Simulation summary

We ran DFT-PBE on AlInGa4P3As3 [P1] and found that its mean electron effective mass is 0.09 electron masses.

When Hg_Ga in In2GaAlO6 [R3] (1 out of 4) is calculated with PBEsol+D3(BJ), the net spin moment of the cell is 1 μB and the largest spin moment on one atom is 0.161 μB.

When W2Mo2TeS3Se4 [Pm] is calculated with optB88-vdW (remark: doubtful: it includes the strain energy of another functional's geometry), the energy of mixing from WMoS2Se2 and WMoTe2Se2 in the Pm structure is 11.43 meV/atom.

When the (010) surface plane of Al3AsSb2 [Imm2] (19.0 Å slab) is calculated with DFT-PBEsol, the ionization potential is 4.8 eV.

We ran DFT-PBEsol on In3Ga2N5 [Cm] and found that its volume is 14 Å³ per atom.

We ran DFT-PBEsol on the (100) surface of HfZrCu [I4mm] (6.3 Å film) and found that its work function is 3.9 eV.

We ran DFT-PBE on Ag_i[0] in hcp silver (36-atom simulation cell, -0.75% equibiaxial strain parallel to (0001)) and found that its largest shift of a host atom is 0.938 Å.

We ran DFT-PBEsol on SnSi3CGe3 [Pm] and found that its formation energy is 0.3 eV per atom.

When TiNbRu2 [Fm-3m] is calculated with WC, the density of states within about 0.2 eV of the Fermi level is 1.066 states/eV per atom and the mean Fermi velocity is 3.040 10⁵ m/s.

We ran PET-OMat-S (machine-learned potential) on PtPdNi2SiGe3 [Pm] and found that its formation energy is -0.4 eV per atom.

When Zn4S3O [P3m1] is calculated with DFT-PBE, the volume is 18 Å³ per atom.

We ran DFT-PBE on PbHg2Zn3Se6 [Cm] and found that its lattice constant a is 15.32 Å, its lattice constant b is 4.165 Å and its lattice constant c is 11.26 Å.

When the (10-10) surface plane of silver chloride (AgCl) [P6_3mc] (3.6 Å slab) is calculated with DFT-PBE (remark: doubtful: it includes the strain energy of another functional's geometry), the surface energy is 0.1 J/m².

When zirconium dodecaboride (ZrB12) [Fm-3m] is calculated with DFT-PBE (remark: doubtful: it includes the strain energy of another functional's geometry), the formation energy is -0.2 eV per atom.

When ScInO3 [R3c] is calculated with DFT-PBE, the formation energy is -2.5 eV per atom.

When V_P[0] (site 3 of 5) in Ga6P5As [P3m1] (36-atom supercell) is calculated with DFT-PBEsol, the mean outward shift of the defect site's first shell of neighbours is -0.236 Å and the largest shift of a host atom is 0.322 Å.

When the (001) surface plane of PdSeS [P2_1/c] (11.4 Å slab) is calculated with DFT-PBEsol, the surface energy is 0.7 J/m².

We ran DFT-r2SCAN on a neutral Sb vacancy in In2GaAs2Sb [P3m1] (24-atom cell) and found that its density of states within about 0.4 eV of the Fermi level is 0.135 states/eV per atom.

When the (110) surface plane of CsTlClI [P4mm] (3.4 Å slab) is calculated with PET-OMat-S+D3(BJ) (machine-learned potential), the surface energy is 0.2 J/m².

We ran AM05 on CdHgTe2 [P-4m2] and found that its volume is 35 Å³ per atom.

We ran DFT-PBE on the (100) surface plane of LaIrNiAs2 [P4/nmm] (4.4 Å slab) and found that its surface energy is 0.9 J/m².

We ran DFT-PBEsol on the (001) surface of Ti2GeSi3 [P2/c] (8.6 Å film) and found that its density of states within about 0.2 eV of the Fermi level is 0.700 states/eV per atom.

When the (11-20) surface plane of PtNiTe2 [R3m] (5.8 Å slab) is calculated with DFT-PBE, the density of states within about 0.2 eV of the Fermi level is 0.670 states/eV per atom.

When the (11-20) surface of Si2CGe [R3m] (3.6 Å film) is calculated with PET-OMat-S (machine-learned potential), the surface energy is 0.8 J/m².